Computed values

Q: What does vdW-DF-cx give for SrNI (C2/m)?
A: The exfoliation energy is 13.8 meV/Å^2.

Q: What does VASP (PBE) give for TiC on 2.1 nm HfO2 and 0.7 nm SiO2, oxygen plane with 3 vacant, contact plane with 4 vacant?
A: The threshold voltage is 0.858 V, the log₁₀ Jg is -10.4 A/cm², the number of channel carriers per unit area is 0.0016 10¹²/cm² and the EWF is 5.07 eV.